Calculated properties

| Compound | Symmetry | Case | Functional | Result | experiment |
|---|---|---|---|---|---|
| CoRh | P-6m2 | Ni on the Co site, 1 in 18 | PBEsol | substitution energy E_sub -0.03 eV | - |
| SiGe | R3m | - | PBEsol | cell parameter a 3.931 Å; unit-cell parameter c 38.48 Å | - |
| InSb | - | (110) face, 11.7 Å film | r2SCAN | E_vac − E_CBM 3.98 eV | electron affinity 4.59 eV (single crystal, (110) face, photoelectric threshold minus gap) |
| HfGeO4 | I41/a | neutral Ge vacancy, 24-atom cell | PBEsol | mean outward NN displacement Δr around the defect 0.161 Å; maximum displacement of a host atom from its unrelaxed position 0.183 Å | - |